HSE06 run on O vacancy with 2 N in place of 2 O beside it near the interface of amorphous Al2O3 on amorphous InGaZnO4, 0.6 angstroms inside the Al2O3 (amorphous) from interface 1 (remark: one site in one model; a nearby site is lower; a lower state of another sort isn't counted; the defect moves or rebonds away from this site; includes a wider rearrangement of the stack; this method missed its lab check) finished: Fermi level above the amorphous InGaZnO4 VBM at which charge states +4 and +1 have equal formation energy = 1.78 eV, Fermi level above the amorphous InGaZnO4 VBM at which charge states +4 and 0 have equal formation energy = 1.76 eV
HSE06 run on an O vacancy near the interface of amorphous SiO2 on amorphous InGaZnO4, 2.2 Å into the amorphous InGaZnO4 from interface 1, at a site bonded to 1 Ga + 1 In + 1 Zn (remark: one site in one model; the glass itself may hold the carrier; a lower structure may be missing; this method missed its lab check) finished: Fermi level above the amorphous InGaZnO4 VBM at which charge states +2 and 0 have equal formation energy = 2.57 eV, energy from the +2/0 transition level up to the amorphous InGaZnO4 CBM = 0.06 eV, Fermi level above the amorphous SiO2 VBM at which charge states +2 and 0 have equal formation energy = 2.94 eV, energy from the +2/0 transition level up to the amorphous SiO2 CBM = 4.53 eV